Calculated properties

A-type scandium(III) oxide, (0001) facet, slab thickness = 11.1 Å; DFT (PBE) (remark: doubtful: it includes the strain energy of another functional's geometry); surface energy per unit area: 0.39 J m-2
Ru3Pt in Imm2, (1 0 0) facet, slab thickness = 5.4 Å; r2SCAN meta-GGA (remark: doubtful: it includes the strain energy of another functional's geometry); surface energy per unit area: 3.02 J m-2
zirconium titanate (ZrTiO4) in Pmma, (1 0 0) facet, slab thickness = 7.8 Å; DFT (PBEsol); surface energy per unit area: 0.76 J m-2
Sc2VN3 in P-3m1, (10-10) facet, slab thickness = 8.0 Å; PET-MAD-S 1.6 (machine-learned potential); surface energy per unit area: 2.69 J m-2
W2Mo in Fmmm, (0 1 0) facet, slab thickness = 8.9 Å; PET-OMat-S (machine-learned potential); surface energy per unit area: 3.06 J m-2
TiNiSi in F-43m, (110) surface, 9.8 Å film; DFT (PBE) (remark: doubtful: it includes the strain energy of another functional's geometry); surface energy per unit area: 2.37 J m-2
A-type Y2O3 in P-3m1, (0001) surface, 17.7 Å film; DFT-LDA; surface energy per unit area: 1.12 J m-2 [observed: Y2O3 (cubic, Ia-3): mean surface energy = 1.66 J/m² (surface enthalpy)]
rock-salt NaCl in Fm-3m, (1 1 0) facet, slab thickness = 6.0 Å; DFT (PBE); surface energy per unit area: 0.34 J m-2 [observed: NaCl (Fm-3m): surface energy = 0.3 J/m² (experimental)]
silver hydrogen fluoride (AgHF2) in R-3m, (10-10) facet, slab thickness = 8.9 Å; SevenNet-l3i5 (machine-learned potential); surface energy per unit area: 0.26 J m-2
quartz (silicon dioxide) in P3221, (10-10) facet, slab thickness = 7.1 Å; LAK (remark: doubtful: it includes the strain energy of another functional's geometry); surface energy per unit area: 2.77 J m-2 [observed: surface energy = 1.03 J/m² (quartz, single crystal, (10-10) face, fracture surface energy, may include dissipation, double cantilever beam cleavage)]
Ni2PAs in C2/m, (0 1 0) facet, slab thickness = 5.2 Å; PET-OMat-S (machine-learned potential); surface energy per unit area: 1.04 J m-2
β-Li2SO4 in P21/c, (001) surface, 7.9 Å film; r2SCAN meta-GGA; surface energy per unit area: 0.31 J m-2
B2 PdAl in Pm-3m, (110) surface, 8.7 Å film; DFT (PBE); surface energy per unit area: 1.16 J m-2
PtNiAl3 in P3m1, (11-20) facet, slab thickness = 8.3 Å; DFT (PBE); surface energy per unit area: 1.49 J m-2
ZrMoN2 in P-6m2, (11-20) facet, slab thickness = 7.5 Å; MACE-MPA-0 (machine-learned potential); surface energy per unit area: 1.28 J m-2
HfW in Pm-3m, (1 1 0) facet, slab thickness = 11.6 Å; r2SCAN meta-GGA (remark: doubtful: it includes the strain energy of another functional's geometry); surface energy per unit area: 2.27 J m-2
CoNiSi2 in Pmn21, (100) surface, 4.8 Å film; vdW-DF-C09 (remark: doubtful: it includes the strain energy of another functional's geometry); surface energy per unit area: 2.56 J m-2
ScInAlN3 in P3m1, (11-20) facet, slab thickness = 9.4 Å; SevenNet-0+D3(BJ) (machine-learned potential); surface energy per unit area: 2.01 J m-2
fluorite-type cobalt disilicide in Fm-3m, (1 1 1) facet, slab thickness = 15.3 Å; r2SCAN meta-GGA; surface energy per unit area: 1.69 J m-2
A15 wolfram, (0 0 1) facet, slab thickness = 8.2 Å; DFT (PBE) (remark: doubtful: it includes the strain energy of another functional's geometry); surface energy per unit area: 3.52 J m-2 [observed: W (Im-3m): mean surface energy = 2.9 J/m² (crystal-vapour)]
SrSi2 in P4332, (001) surface, 6.5 Å film; BLYP+D3(BJ) (remark: doubtful: it includes the strain energy of another functional's geometry); surface energy per unit area: 1.20 J m-2
SrCaTi2O6 in I-42m, (1 0 0) facet, slab thickness = 8.2 Å; r2SCAN meta-GGA; surface energy per unit area: 1.17 J m-2
magnesium metatitanate (MgTiO3) in C2/m, (1 0 0) facet, slab thickness = 12.7 Å; rigid-ion Morse (force field); surface energy per unit area: 0.69 J m-2
NbW2CrP2 in P4mm, (1 1 0) facet, slab thickness = 4.5 Å; r2SCAN meta-GGA (remark: doubtful); surface energy per unit area: 1.75 J m-2
tantalum(V) oxide (Ta2O5) in C2/m, (0 0 1) facet, slab thickness = 10.3 Å; MACE-MPA-0 (machine-learned potential); surface energy per unit area: 0.84 J m-2
CoWP in Pnma, (0 1 0) facet, slab thickness = 5.6 Å; DFT (PBEsol); surface energy per unit area: 2.86 J m-2
HfTa2Ge6 in C222, (0 0 1) facet, slab thickness = 20.5 Å; SevenNet-l3i5 (machine-learned potential); surface energy per unit area: 1.46 J m-2
NbWO4 in Cmmm, (1 0 0) facet, slab thickness = 10.6 Å; PET-OMAD-S (machine-learned potential); surface energy per unit area: 1.69 J m-2
GeSiO4 in Cmmm, (0 1 0) facet, slab thickness = 12.3 Å; DFT (PBE); surface energy per unit area: 0.90 J m-2
AlBNP in Cm, (0 1 0) facet, slab thickness = 6.1 Å; DFT-LDA (remark: doubtful: it includes the strain energy of another functional's geometry); surface energy per unit area: 1.06 J m-2
Cs2Rb in Fmmm, (0 1 0) facet, slab thickness = 15.1 Å; PET-OMat-S (machine-learned potential); surface energy per unit area: 0.03 J m-2
GdNiSi in P4/nmm, (100) surface, 4.0 Å film; DFT (PBEsol); surface energy per unit area: 1.51 J m-2